We ran r²SCAN on a thin film exposing the (100) face of NbRb2O3F (~10 Å thick, outermost Rb replaced by Na) and found that its VBM depth below vacuum is 4.92 eV. When a (0 1 0)-oriented CaHOF surface (space group No. 31) (film thickness 11.1 Å) is calculated with PBEsol, the VBM depth below vacuum is 6.65 eV. We ran TASK on a free-standing 2D crystal of MoWSSe3 (space group No. 26) (2-layer) (remark: doubtful) and found that its VBM depth below vacuum is 5.54 eV. When the (0001) surface of YBiO3 (space group R-3) (9.8 Å film) is calculated with r²SCAN, the VBM depth below vacuum is 6.41 eV. We ran r²SCAN on the (101) surface of Cs2PoCl2Br4 (space group I4/mmm) (6.3 Å film) and found that its VBM depth below vacuum is 6.65 eV. We ran HSE06 on a (11-20)-oriented Al2In2BAs5 surface (space group No. 160) (film thickness 4.0 Å) and found that its VBM depth below vacuum is 5.63 eV. When a (0 0 1)-oriented IrK2Cl2Br4 surface (space group No. 12) (film thickness 11.7 Å) is calculated with MGGAC, the VBM depth below vacuum is 6.53 eV. When a (11-20)-oriented Zn2HgS2Se surface (space group No. 156) (film thickness 6.0 Å) is calculated with HISS+SOC, the VBM depth below vacuum is 6.67 eV.